Computed values

| Compound | Space group | Case | Functional | Remark | Isotropic ¹⁸⁷Re hyperfine coupling a [MHz] | Axial ¹⁸⁷Re hyperfine coupling b (A∥ = a + 2b) [MHz] |
|---|---|---|---|---|---|---|
| diamond cubic Si | Fd-3m | Re on Si's site, charge 0, spin 1/2, about D2d symmetry, nucleus: Re with 4 Si at 2.37 Å, part of the defect and with the most spin | DD-PBE0 on HSE06 geometries | transition-metal guests' couplings missed their lab check; a mean over unlike nuclei or directions; the orbital term is left out, and may be large | -46.5 | -49.2 |